Simulation summary

When the reaction cyclo[CH2CH2CH2CHCHCH]* → chd* + H* on Co(0001) (chd: 1,3-cyclohexadiene) is calculated with harmonic transition-state theory on r²SCAN+rVV10//rev-vdW-DF2 (remark: the same calculation in rev-vdW-DF2 missed its lab check on barriers), the log₁₀ of the forward rate constant k_f (s⁻¹) at 200 °C is 12.3, the log₁₀ of the forward rate constant k_f (s⁻¹) at 300 °C is 12.4, the log₁₀ of the forward rate constant k_f (s⁻¹) at 400 °C is 12.5 and the log₁₀(k_−1/s⁻¹), reverse step, per site with θ = 1 for each reacting adsorbate, T = 300 °C is 9.1.
We ran harmonic transition-state theory on optB88-vdW//rev-vdW-DF2 on the elementary step SiF3N(CH3)2* + * → SiF2N(CH3)2* + F* on NbSi2(10-12) with Si termination (remark: the same calculation in rev-vdW-DF2 missed its lab check on barriers; the saddle has no imaginary mode on a rigid slab; the surface itself rearranges; DFT didn't follow the whole path) and found that its log₁₀ of the forward rate constant k_f (s⁻¹) at 200 °C is 5.8, its log₁₀ of the forward rate constant k_f (s⁻¹) at 300 °C is 6.8, its log₁₀ of the forward rate constant k_f (s⁻¹) at 400 °C is 7.4, its log₁₀(k_−1/s⁻¹), reverse step, per site with θ = 1 for each reacting adsorbate, T = 300 °C is 1.5 and its log10 γ at 300 °C, γ = reaction probability per gas-surface collision is -5.3.
When the CH2C(CH)O + O → CH2C(C)O + OH reaction with all species adsorbed on Ru(0001) is calculated with harmonic transition-state theory on optB88-vdW//rev-vdW-DF2 (remark: the same calculation in rev-vdW-DF2 missed its lab check on barriers), the log10 of the forward rate constant in s⁻¹ at 200 °C, per site at unit coverages is -2.3, the log10 of the forward rate constant in s⁻¹ at 300 °C, per site at unit coverages is 0.4, the log10 of the forward rate constant in s⁻¹ at 400 °C, per site at unit coverages is 2.4 and the log₁₀(k_−1/s⁻¹), reverse step, per site with θ = 1 for each reacting adsorbate, T = 300 °C is 4.2.
We ran harmonic transition-state theory on r²SCAN+rVV10//rev-vdW-DF2 on the reaction of Rh(acac)3* with O* on Rh(111) to give Rh(CH3C(O)CHC(CH2)O)(acac)2* and OH* (acac: acetylacetonate) (remark: the same calculation in rev-vdW-DF2 missed its lab check on barriers; the barrier may be too low, as DFT didn't follow the whole path; the slab's lower magnetic state isn't used) and found that its log10 of the forward rate constant in s⁻¹ at 200 °C, per site at unit coverages is 3.1, its log10 of the forward rate constant in s⁻¹ at 300 °C, per site at unit coverages is 4.8, its log10 of the forward rate constant in s⁻¹ at 400 °C, per site at unit coverages is 6.0 and its log₁₀(k_−1/s⁻¹), reverse step, per site with θ = 1 for each reacting adsorbate, T = 300 °C is -6.0.
We ran harmonic transition-state theory on RPBE//rev-vdW-DF2 on the reaction C2H6* → 2 CH3* on Al/Ni-terminated NiAl(110) (remark: the surface itself rearranges; the reactant is unbound in this method, so this means little) and found that its log₁₀ of the forward rate constant k_f (s⁻¹) at 200 °C is -20.5, its log₁₀ of the forward rate constant k_f (s⁻¹) at 300 °C is -14.9 and its log₁₀ of the forward rate constant k_f (s⁻¹) at 400 °C is -11.0.
When the bond-breaking step that turns adsorbed Ir(C2H5)(CO)3 into adsorbed Ir(C2H4)(CO)3 plus hydrogen adatom on Al/Ir-terminated IrAl(110) is calculated with harmonic transition-state theory on RPBE//rev-vdW-DF2, the log₁₀ of the forward rate constant k_f (s⁻¹) at 200 °C is 2.1, the log₁₀ of the forward rate constant k_f (s⁻¹) at 300 °C is 3.9, the log₁₀ of the forward rate constant k_f (s⁻¹) at 400 °C is 5.1 and the log₁₀(k_−1/s⁻¹), reverse step, per site with θ = 1 for each reacting adsorbate, T = 300 °C is 2.0.
We ran harmonic transition-state theory on r²SCAN+rVV10//rev-vdW-DF2 on the reaction MoH2(EtCp)* → MoH(EtCp)* + H* on Mo(110) (remark: the same calculation in rev-vdW-DF2 missed its lab check on barriers) and found that its log₁₀ of the forward rate constant k_f (s⁻¹) at 200 °C is 10.0, its log₁₀ of the forward rate constant k_f (s⁻¹) at 300 °C is 10.5, its log₁₀ of the forward rate constant k_f (s⁻¹) at 400 °C is 11.0 and its log₁₀(k_−1/s⁻¹), reverse step, per site with θ = 1 for each reacting adsorbate, T = 300 °C is 9.0.
We ran harmonic transition-state theory on optB88-vdW//rev-vdW-DF2 on the reaction Al(CH3)* → Al* + CH3* on Al-terminated θ-CuAl2(001) (remark: the same calculation in rev-vdW-DF2 missed its lab check on barriers) and found that its log₁₀ of the forward rate constant k_f (s⁻¹) at 200 °C is 8.6, its log₁₀ of the forward rate constant k_f (s⁻¹) at 300 °C is 9.1, its log₁₀ of the forward rate constant k_f (s⁻¹) at 400 °C is 9.5 and its log₁₀(k_−1/s⁻¹), reverse step, per site with θ = 1 for each reacting adsorbate, T = 300 °C is 7.5.
When the reaction CH3NC(CH3)NCH* → CH3NC(CH3)NC* + H* on Ir(111) is calculated with harmonic transition-state theory on rev-vdW-DF2 (remark: this method missed its lab check on barriers), the log₁₀ of the forward rate constant k_f (s⁻¹) at 200 °C is 5.5, the log₁₀ of the forward rate constant k_f (s⁻¹) at 300 °C is 6.8, the log₁₀ of the forward rate constant k_f (s⁻¹) at 400 °C is 7.8 and the log₁₀(k_−1/s⁻¹), reverse step, per site with θ = 1 for each reacting adsorbate, T = 300 °C is 4.9.
When the reaction Mo(N(CH3)2)3(NH3)* → Mo(N(CH3)2)3* + NH3* on Mo/N-terminated β-Mo2N(001) is calculated with harmonic transition-state theory on rev-vdW-DF2 (remark: this method missed its lab check on barriers), the log₁₀ of the forward rate constant k_f (s⁻¹) at 200 °C is 5.3, the log₁₀ of the forward rate constant k_f (s⁻¹) at 300 °C is 6.7 and the log₁₀ of the forward rate constant k_f (s⁻¹) at 400 °C is 7.7.
When CHNH* → CNH* + H* on the Ni/Si-terminated NiSi(010) surface (lattice parameters b < a < c) is calculated with harmonic transition-state theory on RPBE//rev-vdW-DF2, the log₁₀ of the forward rate constant k_f (s⁻¹) at 200 °C is 0.2, the log₁₀ of the forward rate constant k_f (s⁻¹) at 300 °C is 2.4, the log₁₀ of the forward rate constant k_f (s⁻¹) at 400 °C is 4.0 and the log₁₀(k_−1/s⁻¹), reverse step, per site with θ = 1 for each reacting adsorbate, T = 300 °C is 6.9.
When the elementary step SiClF* + * → SiF* + Cl* on Mo3Si(110) with Si termination is calculated with harmonic transition-state theory on rev-vdW-DF2 (remark: this method missed its lab check on barriers), the log₁₀ of the forward rate constant k_f (s⁻¹) at 200 °C is 8.1, the log₁₀ of the forward rate constant k_f (s⁻¹) at 300 °C is 8.9, the log₁₀ of the forward rate constant k_f (s⁻¹) at 400 °C is 9.5 and the log₁₀(k_−1/s⁻¹), reverse step, per site with θ = 1 for each reacting adsorbate, T = 300 °C is 9.5.